DFT results

1. RhCoAgF6 (space group P312): PET-OMat-S (machine-learned potential) lowest Γ-point phonon frequency excluding acoustic modes (imaginary reported as negative) 86.56 1/cm
2. Au3K2CsSb2 (space group R-3m): PBEsol lowest Γ-point phonon frequency excluding acoustic modes (imaginary reported as negative) 33.84 1/cm, absorption edge at α = 10 μm⁻¹ 1.461 eV, reflectance at 589 nm 44.25 %, real refractive index (589 nm) 3.819, absorption index k at 589 nm 2.044, real refractive index (193 nm) 1.271
3. Cu2SiP2 (space group I-42d): PET-OMAD-S (machine-learned potential) lowest Γ-point phonon frequency excluding acoustic modes (imaginary reported as negative) -65.15 1/cm
4. Sc2SbTe (space group Pmmn): PET-OMAD-S (machine-learned potential) lowest Γ-point phonon frequency excluding acoustic modes (imaginary reported as negative) 62.45 1/cm
5. PuNa3O4 (space group Fmmm), biaxial ε∥ = +1.2%, (001) plane: PBEsol lowest Γ-point phonon frequency excluding acoustic modes (imaginary reported as negative) 30.64 1/cm
6. Tl2CdSiS4 (space group I-42m): MACE-MPA-0 (machine-learned potential) lowest Γ-point phonon frequency excluding acoustic modes (imaginary reported as negative) 10.64 1/cm
7. Mn2B3 (space group P63/mmc): PET-OMat-S (machine-learned potential) lowest Γ-point phonon frequency excluding acoustic modes (imaginary reported as negative) 167.7 1/cm
8. Pt4CoCu5 (space group C2/m): SevenNet-l3i5 (machine-learned potential) lowest Γ-point phonon frequency excluding acoustic modes (imaginary reported as negative) 57.69 1/cm
9. BiCdI (space group P21/m): rVV10 lowest Γ-point phonon frequency excluding acoustic modes (imaginary reported as negative) 22.67 1/cm
10. Mo2HfC2 (space group R-3m): MACE-MPA-0 (machine-learned potential) lowest Γ-point phonon frequency excluding acoustic modes (imaginary reported as negative) 95.20 1/cm
11. SnAlV4 (space group I422): MACE-MPA-0 (machine-learned potential) lowest Γ-point phonon frequency excluding acoustic modes (imaginary reported as negative) -139.3 1/cm
12. In2Ni3PdZr2 (space group P-4m2): PBEsol lowest Γ-point phonon frequency excluding acoustic modes (imaginary reported as negative) 61.75 1/cm
13. AlIn2YN4 (space group C2/m): PET-OMat-S (machine-learned potential) lowest Γ-point phonon frequency excluding acoustic modes (imaginary reported as negative) -60.62 1/cm
14. Zn4Pd5Ta (space group P4/mmm): MACE-MPA-0 (machine-learned potential) lowest Γ-point phonon frequency excluding acoustic modes (imaginary reported as negative) 46.22 1/cm
15. GaPd2Ba (space group Pmmn): PBEsol lowest Γ-point phonon frequency excluding acoustic modes (imaginary reported as negative) 52.37 1/cm
16. AcCsTe2 (space group P63/mmc): PBEsol lowest Γ-point phonon frequency excluding acoustic modes (imaginary reported as negative) 23.47 1/cm
17. V3WO8 (space group P2/m): PET-OMat-S (machine-learned potential) (remark: doubtful: it relaxed to a cell whose proportions differ from the given one's by over 8%) lowest Γ-point phonon frequency excluding acoustic modes (imaginary reported as negative) -610.2 1/cm
18. GaNiAuTi (space group F-43m): PET-OMat-S (machine-learned potential) lowest Γ-point phonon frequency excluding acoustic modes (imaginary reported as negative) 68.03 1/cm
19. LiCrTe2 (space group P-3m1): PBEsol lowest Γ-point phonon frequency excluding acoustic modes (imaginary reported as negative) 114.1 1/cm
20. GaLaO (space group P4/nmm): r2SCAN lowest Γ-point phonon frequency excluding acoustic modes (imaginary reported as negative) -43.73 1/cm
21. TaSiC2 (space group R3m): r2SCAN+rVV10 lowest Γ-point phonon frequency excluding acoustic modes (imaginary reported as negative) -68.47 1/cm
22. Ni4FePt3 (space group Pmm2): MACE-MPA-0 (machine-learned potential) lowest Γ-point phonon frequency excluding acoustic modes (imaginary reported as negative) 49.61 1/cm
23. CrHf2Si6 (space group C222): MACE-MPA-0 (machine-learned potential) lowest Γ-point phonon frequency excluding acoustic modes (imaginary reported as negative) 101.6 1/cm
24. ordered Cd0.5Hg0.5Se0.25Te0.75 (space group P3m1): MACE-MPA-0 (machine-learned potential) lowest Γ-point phonon frequency excluding acoustic modes (imaginary reported as negative) 20.67 1/cm